Sc₃RhCo₂ [I4/mmm] was studied in DFT (r2SCAN), where its net magnetic moment μ equals 0.12 Bohr magnetons per atom.
CaCoF₅ [C2/m] ((001) plane strained biaxially by -3%) was studied in DFT-PBEsol, where its net magnetic moment μ equals 0.00 Bohr magnetons per atom.
Within HISS, Co₄Pt₅Cu [P4/mmm] ((001) plane strained biaxially by +1%) is found to have a net magnetic moment μ of 1.05 Bohr magnetons per atom.
Mn₄Co₂PbSi [P-4m2] was studied in HLE17, where its net magnetic moment μ equals 2.09 Bohr magnetons per atom.
Within DFT (r2SCAN), Fe2Pt [P-3m1] (at 20 GPa) is found to have a net magnetic moment μ of 2.14 Bohr magnetons per atom.
Rh4NiCu5 [P3m1] was studied in DFT-PBEsol (remark: doubtful), where its net magnetic moment μ equals 0.10 Bohr magnetons per atom.
Within DFT (r2SCAN), Ti₄CrN₄ [I4/m] (+3.6% (001) biaxial strain, out-of-plane dimension fixed) is found to have a net magnetic moment μ of 0.27 Bohr magnetons per atom.
Within mBEEF, MoRu₃Co₂ [P-6m2] is found to have a net magnetic moment μ of 0.55 Bohr magnetons per atom.